First-principles data

According to r²SCAN, HfAsS (Immm, no. 71) has an average interband ε₂ between 800 and 2500 nm of 9.3. According to r²SCAN, Ni₃In₂Te₂ (R-3m, no. 166) has an average interband ε₂ between 800 and 2500 nm of 26.